MACE-MPA-0 (machine-learned potential) run on F6SnSr (R-3, no. 148), Ga_Sn center, 1-in-4 replacement (remark: doubtful: it relaxed to a cell whose proportions differ from the given one's by over 8%) finished: substitutional energy = 1.81 eV